Simulation summary

AlNiAu2 [P4mm] by DFT (r2SCAN) -> shear modulus 33.4 GPa, Young's modulus 93.7 GPa, Poisson ratio 0.40, density 13.5 g/cm³, hydrostatic bulk modulus 160 GPa, universal anisotropy index 3.6